formula; case; method; remark; result
(100) HfF4 surface; ligand transfer F* + Ga(CH3)3 → CH3* + GaF(CH3)2, which hands CH3 to a top Hf atom (originally bonded to 6 F), periodic surface cell, 1.52 nm² in area; HSE06-D3(BJ)//r2SCAN+rVV10; not checked against measurements; "lowest bound-state energy found, referenced to the separated reactants -1.20 eV; energy change from the most tightly bound state found to the separated products 2.11 eV"
alpha-AlF3 (01-12), 5-fold coordinated site; ligand transfer F* + SiHCl(CH3)2 → Cl* + SiHF(CH3)2, which hands Cl to a top Al atom (originally bonded to 5 F), periodic surface cell, 1.92 nm² in area; RPBE//r2SCAN+rVV10; not checked against measurements; lowest bound-state energy found, referenced to the separated reactants -0.56 eV
ScF3(100) at its fivefold site; ligand transfer F* + BCl3 → Cl* + BFCl2, which hands Cl to a top Sc atom (originally bonded to 5 F), 1.62 nm² cell; HSE06-D3(BJ)//r2SCAN+rVV10; not checked against measurements; "lowest bound-state energy found, referenced to the separated reactants -1.90 eV; energy change from the most tightly bound state found to the separated products 1.41 eV"
fluorinated β-phase Ga2O3(010) with 11.6 F per square nanometre; ligand transfer F* + SiCl(CH3)3 → Cl* + SiF(CH3)3, which hands Cl to a top Ga atom (originally bonded to 3 F and 2 O), periodic surface cell, 1.37 nm² in area; ωB97M-V//r2SCAN+rVV10; "not checked against measurements; the surface is metastable, as it has a lower form"; "lowest bound-state energy found, referenced to the separated reactants -1.92 eV; energy change from the most tightly bound state found to the separated products 1.15 eV"
ZnF2(110) with one added ZnF2 unit; ligand transfer F* + AlCl(CH3)2 → CH3* + AlFCl(CH3), which hands CH3 to the added Zn atom (originally bonded to 5 F), 1.65 nm² cell; rev-vdW-DF2//r2SCAN+rVV10; not checked against measurements; lowest bound-state energy found, referenced to the separated reactants -3.25 eV
(100) crystal plane of beta-phase ZrF4, as a surface; ligand transfer F* + Ga(NMe2)3 → NMe2* + GaF(NMe2)2, which hands NMe2 to a top Zr atom (originally bonded to 6 F), periodic surface cell, 1.54 nm² in area; HSE06-D3(BJ)//r2SCAN+rVV10; not checked against measurements; "lowest bound-state energy found, referenced to the separated reactants -2.28 eV; energy change from the most tightly bound state found to the separated products 2.16 eV"